DFT results

* CsKFeGeTe4 in I222: r²SCAN density 4.705 g/cm³, mean distance to the nearest neighbour 2.881 Å, lattice constant a 7.203 Å, lattice constant b 8.866 Å, lattice constant c 8.962 Å, mean distance from K to its 10 nearest neighbours 3.781 Å
* SrCa2In2As4 in C2/m: HSE06 density 4.390 g/cm³, mean distance to the nearest neighbour 2.749 Å, lattice constant a 14.42 Å, lattice constant b 4.283 Å, lattice constant c 10.97 Å, β of the conventional cell 128.9 °
* BaSrZnSi in R3m: r²SCAN density 3.803 g/cm³, mean distance to the nearest neighbour 2.921 Å, lattice constant a 4.317 Å, lattice constant c 25.84 Å, mean distance from the Si site to its 3 nearest neighbours 2.493 Å
* Ag4Ge2S2Te3Se in P1: PBEsol density 5.847 g/cm³, mean distance to the nearest neighbour 2.436 Å, lattice constant a 6.761 Å, lattice constant b 7.243 Å, lattice constant c 7.322 Å, mean distance from the Ge site to its 4 nearest neighbours 2.436 Å
* Zr2NbAuN in P4/mmm: PBEsol density 9.835 g/cm³, mean distance to the nearest neighbour 2.326 Å, lattice constant a 4.459 Å, lattice constant c 4.130 Å, mean distance from the Nb site to its 2 nearest neighbours 2.065 Å
* AgRhPt2Al4 in P4mm: r²SCAN density 10.12 g/cm³, mean distance to the nearest neighbour 2.636 Å, lattice constant a 3.100 Å, lattice constant c 12.10 Å, mean distance from the Ag site to its 8 nearest neighbours 2.773 Å
* Cs2LiMoF6 in Fm-3m: HSE06 density 4.850 g/cm³, mean distance to the nearest neighbour 2.295 Å, lattice constant a 8.711 Å, mean distance from the Li site to its 6 nearest neighbours 2.284 Å
* B2Ga2Al3P7 in R3m: r²SCAN density 3.027 g/cm³, mean distance to the nearest neighbour 2.198 Å, lattice constant a 3.687 Å, lattice constant c 64.14 Å, mean distance from the P site to its first shell of neighbours 2.261 Å
* GaIBr in C2/m: rVV10 density 4.150 g/cm³, mean distance to the nearest neighbour 2.524 Å, lattice constant a 10.54 Å, lattice constant b 8.194 Å, lattice constant c 5.213 Å, β of the conventional cell 100.7 °
* Pb2BiNbO6 in C2/m: HSE06 density 9.008 g/cm³, mean distance to the nearest neighbour 2.119 Å, lattice constant a 10.05 Å, lattice constant b 5.874 Å, lattice constant c 6.132 Å, β of the conventional cell 124.2 °
* Sr2In in I4/mmm: r²SCAN density 3.915 g/cm³, mean distance to the nearest neighbour 3.496 Å, lattice constant a 4.089 Å, lattice constant c 14.71 Å, mean distance from the Sr site to its 12 nearest neighbours 3.977 Å
* Nb3V3C5N in P4/mmm: r²SCAN density 6.878 g/cm³, mean distance to the nearest neighbour 2.147 Å, lattice constant a 3.071 Å, lattice constant c 12.94 Å, mean distance from the Nb site to its 6 nearest neighbours 2.167 Å